Simulation summary

Formula & Space group & Case & Functional & Remark & Result \\
\hline
interstitial oxygen close to the interface of amorphous Al₂O₃ with the (001) face of In₂O₃ in the bixbyite structure & - & 2.7 Å into the amorphous Al2O3 from interface 2, bonded to 1 Al + 1 In + 1 O at charge +2, bonded to 3 Al at charge -2 & HSE06 & one site in one model; one charge is only metastable; the defect moves or rebonds away from this site; not converged with the cell's size; its depth differs with its charge; this method missed its lab check; includes rebonding & vertical level above valence band of bixbyite In2O3 (charge -2 to -1) 1.23 eV; relaxation energy after the vertical transition (charge -2 to -1) 1.41 eV; mass-weighted displacement ΔQ between the charge states (-1/-2) 6.1 amu^½ Å \\
reaction Ti(N(CH3)2)4(g) + 1/2 Si2H6(g) → TiSi(s) + 4 CH3NCH2(g) + 7/2 H2(g) & - & - & r2SCAN+rVV10//rev-vdW-DF2 & this method missed its lab check, putting depositions too far uphill & electronic reaction energy 5.39 eV; reaction free energy with each gas at 1 bar (200 °C) 0.86 eV; reaction free energy with each gas at 1 bar (300 °C) 0.07 eV; reaction free energy with each gas at 1 bar (400 °C) -0.73 eV \\
S-doped In₂O₃ (Ia-3, 4.8×10²⁰ cm⁻³, 1.04% of O sites substituted) & - & periodic array of neutral dopants, at the undoped r2SCAN lattice, no spin-orbit coupling & r2SCAN & not checked against measurements & number of free carriers per dopant in the host's bands 0.00 \\
rhombohedral lanthanum aluminate & R3̄c & F–vacancy defect pair (F_{O}–V_{O}), in the lowest form on its migration path & HSE06 & rough, as the host's stress is far from linear; a rival form or path lies close; the pair may not be bound; not checked against measurements & lowest principal value of the elastic dipole (positive if it expands the crystal) (charge +1, Fermi level at the valence band top) -2.7 eV; middle principal value of the elastic dipole (positive if it expands the crystal) (charge +1, Fermi level at the valence band top) 0.9 eV; highest principal value of the elastic dipole (positive if it expands the crystal) (charge +1, Fermi level at the valence band top) 1.4 eV \\
A-lanthanum oxide & - & Sr–vacancy defect pair (Sr_{La}–V_{O}), charge 0, spin 1/2, on the O site with 6 La at a mean 2.73 Å, about Cs symmetry, nucleus: La with 6 O at 2.30 to 2.72 Å, with the most spin & PBEsol on HSE06 geometries & the isotropic part lacks core polarization & isotropic ¹³⁹La hyperfine coupling a 156 MHz; axial ¹³⁹La hyperfine coupling b (A∥ = a + 2b) 22.1 MHz \\
amorphous GeS2 & - & reaction Ge-S + NH3 → Ge-NH2 + H-S of one molecule with one Ge-S bond, at one 2.23 Å bond picked as typical, with the attacked Ge bonded to 4 S, and the leaving S to 2 Ge at an angle of 109° to the bond, in the product & r2SCAN+rVV10 & a learned potential made the glass; other bonds change too & Bader charge of the attacked Ge 1.53 e; Bader charge of the leaving S -0.30 e; Bader charge of the molecule's N -1.36 e; Bader charge of the transferred H 0.01 e \\
wurtzite gallium nitride & - & Sc–Zn defect pair (Sc_{Ga}–Zn_{Ga}), charge 0, spin 1/2, about Cs symmetry & DD-PBE0 on HSE06 geometries & - & net spin on all the Ga atoms -0.03 electrons; net spin on all the N atoms 0.98 electrons; net spin on all the Sc atoms 0.01 electrons; net spin on all the Zn atoms 0.04 electrons \\
zircon-type hafnium silicate & - & F–N defect pair (F_{O}–N_{O}), charge 0 & r2SCAN & such values missed their lab check; the frozen core may make Si's shifts 10 to 20% too large & initial-state Si 2p binding-energy shift from the perfect crystal (one atom 1.1 Å from the defect's centre) 0.00 eV; initial-state Si 2p binding-energy shift from the perfect crystal (one atom 4.7 Å from the defect's centre) 0.14 eV; initial-state Si 2p binding-energy shift from the perfect crystal (one atom 4.9 Å from the defect's centre) -0.12 eV \\